The (110) face of Ni2MnSc3 in P4/mmm (film 4.4 angstroms in thickness) was studied in DFT-HSE06, where its density of states within about 0.2 eV of the Fermi level equals 0.706 states/eV per atom, its spin polarisation near the Fermi level equals -17.18 % and its largest spin moment on one atom equals 4.097 μB.